DFT results

Crystal, Symmetry, Case, experiment, Functional, Remark, Result
V3Ta2Si, "P63/mmc, hexagonal", -, -, linear response in r2SCAN, -, electron-phonon coupling λ in r2SCAN 0.85
ScHf, P-6m2, (0001) surface, -, DFT (r2SCAN), -, surface energy 1.62 J/m2
Sc2SbTe, "P63/mmc, hexagonal", -, -, "phonons alone in r2SCAN, at 300 K", -, mean free path of electrons at 300 K in r2SCAN 6.1 nm
MnK2Se2, "Ibam, orthorhombic", -, -, Boltzmann equation in r2SCAN, -, "share of the lattice thermal conductivity that is tunnelling between modes at 300 K by the Boltzmann equation in r2SCAN 10.46 %; mean width of the phonons, as a share of their frequency, at 300 K by the Boltzmann equation in r2SCAN 3.16 %"
ordered Mg0.75Cd0.25Te, "P-43m, cubic", temperature: 300, -, r2SCAN+rVV10, -, lattice thermal conductivity in its best direction at 300 K by the Boltzmann equation in r2SCAN 6.66 W/(m K); mean lattice thermal conductivity with one isotope of each element at 300 K by the Boltzmann equation in r2SCAN 6.83 W/(m K); share of the heat-carrying phonons' scattering that is by four-phonon collisions at 300 K by the Boltzmann equation in r2SCAN 19.0 %; free path beyond which half of the heat is carried at 300 K by the Boltzmann equation in r2SCAN 124.5 nm; lattice thermal conductivity along a at 300 K by the Boltzmann equation in r2SCAN 6.66 W/(m K); lattice thermal conductivity along b at 300 K by the Boltzmann equation in r2SCAN 6.66 W/(m K)
BaLa3Se4, P63/mmc, -, -, "phonons alone in r2SCAN, at 300 K", -, mean free path of electrons at 300 K in r2SCAN 5.4 nm
Ag2S3, "C2/c, monoclinic", (001) surface plane, -, DFT (r2SCAN), -, surface energy 0.21 J/m2
hexagonal dimanganese phosphide, -, -, density = 6.32 g/cm³ (Fe2P type), DFT (r2SCAN), -, density 6.26 g/cm³; energy above competing phases 13 meV/atom; cohesive energy 3.82 eV/atom; states at Fermi level 0.48 per eV per atom
As3Te2S, P-3m1, -, -, G0W0@HSE06 with spin-orbit coupling, -, inversion energy by G0W0 (negative if inverted) -0.22 eV; margin of the class by G0W0 0.22 eV
CdCuAgSiTe4, "I-4, tetragonal", (110) surface plane, -, DFT (r2SCAN), may be polar, surface energy 0.39 J/m2
Sc2NS, P63/mmc, -, -, DFT (r2SCAN), -, magnetic moment 0.00 μB/atom
Cu3BaO4, "Cmmm, orthorhombic", -, -, Boltzmann equation in r2SCAN+U, without scattering by spins, ratio of the best direction's lattice thermal conductivity to the worst's at 300 K by the Boltzmann equation in r2SCAN+U 2.50; lattice thermal conductivity in its worst direction at 300 K by the Boltzmann equation in r2SCAN+U 2.83 W/(m K); mean lattice thermal conductivity at 300 K by the Boltzmann equation in r2SCAN+U 5.55 W/(m K)
Zr2K2O5, "Pnna, orthorhombic", -, -, r2SCAN+rVV10, -, bulk modulus 92 GPa
MgHgS2, P-4m2, -, -, "AMSET without the carriers' screening of phonons (r2SCAN's bands fitted to HSE06's, with spin-orbit coupling)", -, mobility of electrons at 600 K by AMSET 42 cm²/(V s); peak power factor with electrons at 600 K by AMSET 2.4 μW/(cm K²); Seebeck coefficient with 10¹⁹ electrons per cm³ at 600 K by AMSET -192 μV/K; peak figure of merit with electrons at 600 K for an assumed lattice 0.13; mobility of electrons at 600 K by AMSET along the second-best axis 44 cm²/(V s); rate at which polar phonons scatter electrons in the pure crystal at 600 K 189.6 per ps
Ho5S7, C2/m, "wavelength: 633, thickness: 10", -, DFT-PBEsol, -, redness a* 1; yellowness b* -9; chroma C* 9; share of sunlight that a flat surface absorbs 74 %; transmittance of daylight through a film 10 nm thick 81 %; width of the hyperbolic range of photon energy 0.65 eV
Sn2BaP2, "R-3m, rhombohedral", -, -, r2SCAN+rVV10, -, density 5.29 g/cm³; energy above competing phases 5 meV/atom; cohesive energy 3.85 eV/atom